Simulation summary

Within r²SCAN, Cd3Zn3S5Se [P3m1] is found to have a me* of 0.16 mₑ.
Within PBEsol, ScCuOTe [P4/nmm] is found to have a me* of 1.51 mₑ.